- YLuO₃ in R3c, No. 161: PBE (remark: doubtful) hole mass (harmonic mean over directions) 2.027 m_e
- Sc3InN4 in Pmmm: r²SCAN+rVV10 volume 11.6 Å³/atom
- LaYSc₂O₆ in P-3m1, No. 164, ε_biax = +3% in the (10-10) plane: LDA hole mass (harmonic mean over directions) 1.496 m_e
- TiV₂ in Fd-3m, No. 227, using the HfV₂ cell parameters: r2SCAN net moment 0.55 μB/atom
- ZnPb3O4 in P4mm, +0.5% uniaxial strain along [100]: revPBE+D3(BJ) volume 18.0 Å³/atom
- ZrSn₂N₄ in Pm, No. 6: r²SCAN+D3(BJ)-ATM (remark: doubtful: it includes the strain energy of another functional's geometry) energy of formation -0.42 eV/atom
- MoTaW₂ in Cmm2, No. 35: PET-OMat-S (machine-learned potential) bulk modulus 257 GPa
- α-PbO in P4/nmm: r²SCAN+rVV10 (remark: without LO-TO splitting) top optical phonon 421 cm-1